Calculated properties

Crystal; Symmetry; System; Theory; Remark; Result
TiMoGe4 (titanium molybdenum germanide); Cmmm; -; DFT-LDA; -; formation energy -0.3 eV/atom
AlB3SbAs3; Pm; -; DFT (PBEsol); -; lowest optical phonon at the zone centre (negative if imaginary) 71.07 cm⁻¹
Bi2N (bismuth nitride); R-3m; -; rVV10; -; lowest optical phonon at the zone centre (negative if imaginary) -113.9 cm⁻¹
intermetallic Lu2Mn3NiSn4; C222; at the lattice parameters of Lu2Mn3NiGe4; r2SCAN meta-GGA; "doubtful: a control may not isolate what it is meant to, or may not be quite as described; without LO-TO splitting"; highest zone-center phonon frequency 367 cm-1
AgMg2GaSe4 (silver magnesium gallium selenide); I-42m; -; PET-OMAD-S (machine-learned potential); -; "shear modulus (Hill average) 16.30 GPa; Young's modulus (Hill average) 44.16 GPa; elastic constant C11 65.53 GPa; elastic constant C12 44.96 GPa; elastic constant C13 43.29 GPa; elastic constant C33 62.37 GPa"
intermetallic TaNi2Sn; Fm-3m; -; PET-OMat-S (machine-learned potential); without LO-TO splitting; highest zone-center phonon frequency 178 cm-1
Ta2RuAlN2 (tantalum ruthenium aluminum nitride); P4/nmm; -; HSE03; -; volume 13 Å³/atom
CdB; R-3m; -; BEEF-vdW; doubtful: it relaxed to a cell whose proportions differ from the given one's by over 8%; "density of states within about 0.2 eV of the Fermi level 0.323 states/eV per atom; mean Fermi velocity 10.35 10⁵ m/s"
rock salt scandium monoselenide; Fm-3m; (001) in-plane biaxial strain of +2%; DFT-LDA; -; lowest optical phonon at the zone centre (negative if imaginary) 223.9 cm⁻¹
MoCs2O2S2; C2/c; -; DFT (PBEsol); -; "lowest optical phonon at the zone centre (negative if imaginary) 27.02 cm⁻¹; mean electronic relative permittivity 3.455; long-wavelength refractive index (mean over directions) 1.859"
intermetallic ZrInAl2; P4/mmm; -; r2SCAN meta-GGA; -; resistivity times mean free path, ρλ (along c) 9.956 10⁻¹⁶ Ω m²
FrScTe2 (francium scandium telluride); P63/mmc; -; DFT (PBEsol); -; lowest optical phonon at the zone centre (negative if imaginary) 31.43 cm⁻¹
Al5N2P2As; R3m; -3% axial strain along [1-100] at fixed cross-section; r²SCAN+rVV10; -; "density of states within about 0.2 eV of the Fermi level 0.047 states/eV per atom; energy relative to the unstrained cell 8.453 meV/atom; uniaxial stress, positive in tension -5.564 GPa"
Na4H3F; I4/mmm; -; r2SCAN meta-GGA; -; lowest optical phonon at the zone centre (negative if imaginary) 148.3 cm⁻¹
TaNbZn; P4/nmm; -; PET-MAD-S 1.6 (machine-learned potential); doubtful: the cell is unstable against strain in DFT; bulk modulus 126 GPa
2H-tantalum disulfide; P63/mmc; under biaxial strain of +3% in the (0001) plane, other dimensions fixed; rVV10; -; "density of states within about 0.2 eV of the Fermi level 0.935 states/eV per atom; energy relative to the unstrained cell 26.66 meV/atom; mean in-plane stress, positive in tension 6.753 GPa"